Formula & Symmetry & Case & Method & Remark & Result \\
\hline
VSe4 & P4/mcc & using the NbSe4 cell parameters & LDA+SOC & - & computed band gap 0.00 eV \\
Hf2PtSe3STe2 & Cm & - & SevenNet-l3i5+D3(BJ) (machine-learned potential) & - & volume 24.3 Å³/atom \\
ordered Si0.5Ge0.5 & R-3m & biaxially strained by +0.75% in the (0001) plane & r2SCAN meta-GGA & - & lattice constant a 3.953 Å; lattice constant c 19.17 Å; density 3.867 g/cm³; mean distance to the nearest neighbour 2.401 Å; shortest distance from Ge to its first shell of neighbours 2.403 Å; longest distance from Ge to its first shell of neighbours 2.435 Å \\
MgAuCuGa & F-43m & - & GGA-PBEsol & - & volume 15.2 Å³/atom \\
MgMnNi4Au2N2 & I4/mmm & - & r2SCAN meta-GGA & not the ground state; without LO-TO splitting & highest zone-center phonon frequency 630 cm-1 \\
Sr2ZrMnO6 & Fm-3m & - & r2SCAN meta-GGA & not the ground state & formation energy -3.12 eV/atom \\
Cs2PtCl2Br2 & Pmm2 & - & HSE06 hybrid DFT & - & volume 41.0 Å³/atom \\
SrClI & C2/m & - & rVV10 & - & highest zone-centre vibration of the computed cell 199.7 cm⁻¹ \\